Simulation summary

At the TASK level, Ba6InBiSb [#174] shows a density of states within about 0.2 eV of the Fermi level of 0.681 states/eV per atom. According to DFT-PBEsol, BaCoO2 [#67] ((010) plane strained biaxially by +1.5%) has a density of states within about 0.4 eV of the Fermi level of 0.821 states/eV per atom, a largest spin moment on one atom of 2.027 μB and a mean in-plane stress, positive in tension of 2.888 GPa. At the DD-RSH-CAM level, PbAg2GeO4 [#23] (pressurized to 16 GPa) shows a theoretical smallest direct gap of 3.086 eV. According to DFT (r2SCAN), SiC2N4 [Pn-3m] (+3.6% biaxial strain in the (111) plane, other dimensions held) has an onset of strong absorption (10 per μm) of 4.774 eV, a reflectance at 589 nm of 6.591 %, a refractive index at 589 nm of 1.691, an extinction coefficient at 589 nm of 0.000, a refractive index at 193 nm of 1.233 and an extinction coefficient at 193 nm of 1.245. At the rev-vdW-DF2 level, ordered GaTe0.5S0.5 [#164] (-0.8% [1-100] uniaxial strain) shows a volume of 26.1 Å³/atom. According to DFT (r2SCAN), TaRh5 [#65] ((010) plane strained biaxially by -0.5%) has a density of states within about 0.2 eV of the Fermi level of 0.747 states/eV per atom, an energy relative to the unstrained cell of 0.987 meV/atom and a mean in-plane stress, positive in tension of -2.235 GPa. According to WC, CsCl-type MnPd (remark: not the ground state) has a density of states within about 0.2 eV of the Fermi level of 0.581 states/eV per atom, a spin polarisation near the Fermi level of -54.40 %, a largest spin moment on one atom of 3.781 μB, a magnetocrystalline anisotropy (positive for an easy axis) of 0.000 meV/atom, a magnetocrystalline anisotropy per volume (positive for an easy axis) of 0.000 MJ/m³ and an orbital moment of the most magnetic element of 0.016 μB. As measured, MnPd (P4/mmm) has an ordered moment of 4.4 μB (for Mn, neutron diffraction). According to DFT (r2SCAN), ZrCoNi2Al4 [#123] has a volume of 13.6 Å³/atom. At the DFT (r2SCAN) level, Hf2Ir2Co2InPb [#115] shows an energy of formation of -0.42 eV/atom. According to DFT-PBEsol, TiC (titanium carbide) [#65] (remark: without LO-TO splitting) has a top optical phonon of 612 cm-1. According to DFT (r2SCAN), Sc5Bi4Te [#71] has a density of 7.340 g/cm³, a mean distance to the nearest neighbour of 2.984 Å, a lattice constant a of 4.237 Å, a lattice constant b of 5.988 Å, a lattice constant c of 21.19 Å and a mean distance from the Te site to its 6 nearest neighbours of 3.009 Å. According to DFT (r2SCAN), Sc3Ga2Al3P8 [#35] ((001) plane strained biaxially by -1.6%) has a theoretical smallest direct gap of 1.066 eV. At the PET-MAD-S 1.6 (machine-learned potential) level, In5GaP3Sb3 [#156] shows a shear modulus (Hill average) of 25.53 GPa, a Young's modulus (Hill average) of 65.96 GPa, an elastic constant C11 of 90.34 GPa, an elastic constant C12 of 34.48 GPa, an elastic constant C13 of 30.70 GPa and an elastic constant C33 of 103.6 GPa. At the hybrid DFT (HSE06) level, ErNiAs [#216] shows a net moment of 1.00 μB/atom. According to r2SCAN+rVV10, TiBr2Cl [#40] has a volume of 26.6 Å³/atom. At the BEEF-vdW level, Cs2NaBi [#194] (remark: doubtful: the result may have an error that comes from the set-up or the analysis) shows a lowest optical phonon at the zone centre (negative if imaginary) of -71.57 cm⁻¹. According to DFT (r2SCAN), Ni5AgIn9 [#157] ((0001) plane strained biaxially by +2%) has a density of states within about 0.4 eV of the Fermi level of 0.315 states/eV per atom and a mean in-plane stress, positive in tension of 3.383 GPa. At the SG4 level, CuO [P42/mmc] (+4.5% shear strain between [001] and [100]) shows a density of states within about 0.2 eV of the Fermi level of 0.550 states/eV per atom, a mean Fermi velocity of 3.024 10⁵ m/s, an energy relative to the unstrained cell of 0.477 meV/atom and a shear stress of 0.334 GPa. According to vdW-DF-cx, Pt5NiZn4 [#123] has a net moment of 0.08 μB/atom. At the CAM-B3LYP level, RbAuC2 [#123] shows a volume of 27.3 Å³/atom. According to DFT (r2SCAN), Hf3V4N7 [#12] (constrained to the Hf3Nb4N7 lattice) has an elastic Debye temperature of 505.1 K. According to DFT (r2SCAN), Zr2WGe6 [#21] has an energy of formation of -0.30 eV/atom. According to MACE-MPA-0 (machine-learned potential), Ru5Cu2Ni [#166] has an elastic constant C11 of 391.2 GPa, an elastic constant C12 of 212.8 GPa, an elastic constant C13 of 145.8 GPa, an elastic constant C33 of 458.2 GPa and an elastic constant C44 of 39.95 GPa. At the DFT-PBEsol level, LiOsF6 [R-3] (remark: doubtful: two programs disagree under PBEsol) shows a volume of 13.5 Å³/atom.